Simulation summary

PBEsol gives CuO (space group No. 131) a formation energy of -0.65 eV per atom. In the lab, CuO (C2/c) shows a formation enthalpy of -162 kJ/mol, or -0.83951 eV/atom (single crystal, 298.15 K).

PBE predicts that the O$_\text{i}^{0}$ defect in CuAl$_6$ (space group No. 12) (28-atom cell) has a max. displacement of host atoms of 0.167 Å.

PBE gives a WMoGe$_2$Si$_2$(100) slab (space group No. 65) (9.3 Å film) a work function φ of 4.36 eV.

PBE+D3(BJ) predicts that a neutral S-on-Se antisite (site 1 of 3) in Sn2SSe3 (space group P3m1) (24-atom cell) has an average outward breathing displacement of the defect's nearest neighbours of -0.021 Å and a max. displacement of host atoms of 0.033 Å.

rev-vdW-DF2 predicts that a LiAuSn$_2$(10$\bar{1}$0) slab (space group No. 164) (7.5 Å film) has an electronic DOS in a window of about ±0.2 eV centered on the Fermi energy of 0.347 states/eV per atom.

SevenNet-l3i5 (machine-learned potential) gives Mg$_2$SnSiO$_6$ (space group No. 9) a formation energy of -2.31 eV per atom.

PBEsol gives a Sc$_2$In(10$\bar{1}$0) slab (space group No. 194) (4.3 Å film) an electronic DOS in a window of about ±0.2 eV centered on the Fermi energy of 1.488 states/eV per atom.

AM05 predicts that an ordered Hg$_{0.5}$Zn$_{0.5}$S(11$\bar{2}$0) slab (space group No. 160) (5.9 Å film) has an E$_{vac}$ − E$_{CBM}$ of 3.72 eV.

HSE06 predicts that CsRbScInF$_6$ (space group No. 216) (remark: doubtful: it includes the strain energy of another functional's geometry) has a formation energy referenced to the Fm$\bar{3}$m phases of Cs$_2$ScInF$_6$ and Rb$_2$ScInF$_6$ of 1.152 meV/atom.

PBE+D3(BJ) gives the N$_\text{i}^{0}$ defect in GeSi$_2$N$_4$ (space group No. 9) (28-atom cell) a M$_{tot}$ per cell of 1 μB and a maximum spin magnetic moment on a single atom of 0.457 μB.

PBE gives an ordered Mg$_{0.6}$Zn$_{0.4}$O(110) slab (space group No. 139) (8.5 Å film) a calculated E$_{gap}$ of 2.18 eV.

PBE predicts that a zincblende InBi(110) slab (19.4 Å film) has a calculated E$_{gap}$ of 0.00 eV.

PBE gives a slab cut parallel to the (10$\bar{1}$0) plane of CdSe (about 8 Å thick) an E$_{vac}$ − E$_{CBM}$ of 4.38 eV.

PBEsol predicts that the Zn$_\text{Al}$ defect (site 1 of 4) in Al$_4$HfZrC$_5$ (space group No. 160) (1 in 12) (remark: doubtful) has an energy of substitution of 2.72 eV.

PBEsol predicts that the (0001) surface of α-quartz SiO2 (space group P3221) (7.3 Å film) has a calculated E$_{gap}$ of 3.63 eV. Experiment gives bulk SiO2 (hexagonal, P3121) a band gap of 8.9 eV (direct).

r2SCAN predicts that the (10-10) surface of Pd2Si (space group P-62m) (22.2 Å film) (remark: doubtful: it includes the strain energy of another functional's geometry) has a surface energy γ of 1.55 J m⁻².

PBE predicts that the (010) surface of Al6P2As3Sb (space group Cm) (18.2 Å film) has an E$_{vac}$ − E$_{CBM}$ of 3.82 eV.

WC gives a HfTi$_2$N$_3$(110) slab (space group No. 139) (8.7 Å film) a work function φ of 2.34 eV.

PBEsol gives Ni2GeO4 (space group Fd-3m) an a-axis lattice constant of 8.204 Å, a density of 6.112 g/cm3, an average distance from each atom to its closest neighbor of 1.867 Å and a mean Ge–neighbor distance (4 nearest neighbors) of 1.798 Å. Measurements on it find a = 8.2 Å (spinel).

r²SCAN+D4 predicts that the Bi$_\text{Se}^{0}$ defect (next to 3 Bi and 3 Sb) in BiSb$_3$Se$_3$Te$_3$ (space group No. 8) (30-atom cell) (remark: doubtful: the moment doesn't fit the electron count, so bands are partly filled on this k-mesh) has a calculated width of the largest electronic gap close to E$_F$ of 0.347 eV and a calculated electronic gap between occupied and empty levels of 0.000 eV.

SevenNet-0 (machine-learned potential) predicts that Cu$_3$In$_2$AlO$_6$ (space group No. 12) has a G$_{Hill}$ of 36.76 GPa, an E$_{Hill}$ of 101.1 GPa, a ν$_H$ of 0.375, a longitudinal wave velocity of the polycrystalline aggregate of 5.605 km/s, a S-wave velocity of the polycrystalline material of 2.506 km/s and a Debye temperature (elastic) of 359.4 K.

LDA gives a sheet of InGaSe2 (space group R3m) (4 layers) (remark: doubtful) an E$_{vac}$ − E$_{CBM}$ of 4.80 eV.

PBE gives a SrSi$_2$(11$\bar{2}$0) slab (space group No. 166) (9.7 Å film) an electronic DOS in a window of about ±0.2 eV centered on the Fermi energy of 0.495 states/eV per atom.

PBE+D3(BJ) predicts that Ga$_2$CO (space group No. 8) has an electronic DOS in a window of about ±0.4 eV centered on the Fermi energy of 0.113 states/eV per atom.

LDA gives the W$_\text{Hf}$ defect (site 1 of 2) in ordered Hf$_{0.8}$Zr$_{0.2}$C (space group No. 166) (25% W) an electronic DOS in a window of about ±0.4 eV centered on the Fermi energy of 0.222 states/eV per atom.

PBEsol predicts that an ordered Si$_{0.5}$Ge$_{0.25}$Sn$_{0.25}$(11$\bar{2}$0) slab (space group No. 160) (6.1 Å film, hydrogen-capped) has an E$_{vac}$ − E$_{VBM}$ of 4.74 eV.

GFN1-xTB (tight binding) predicts that vanadium replacing Mo in TiMoSe$_4$ (space group No. 187) (1 in 4) (remark: doubtful: it relaxed to a cell whose proportions differ from the given one's by over 8%) has an electronic DOS in a window of about ±0.4 eV centered on the Fermi energy of 0.803 states/eV per atom.

LDA gives a B1 ScN(110) slab (9.5 Å film) an E$_{vac}$ − E$_{CBM}$ of 2.98 eV.

r2SCAN predicts that Hf$_4$NbC$_3$N$_2$ (space group No. 44) has a volume per atom of 11.9 A^3/atom.

PBEsol+D3(BJ) predicts that the V$_\text{Na}^{0}$ defect (6-fold site) in NaS$_2$ (space group No. 122) (24-atom cell) (remark: doubtful: the moment doesn't fit the electron count, so bands are partly filled on this k-mesh) has a M$_{tot}$ per cell of 0.515 μB and a maximum spin magnetic moment on a single atom of 0.048 μB.

r2SCAN predicts that Ta$_3$Nb$_4$VC$_8$ (space group No. 8) has a formation energy of -0.25 eV per atom.

r2SCAN gives an In$_2$GaAlP$_4$(010) slab (space group No. 8) (4.0 Å film) an E$_{vac}$ − E$_{CBM}$ of 3.58 eV.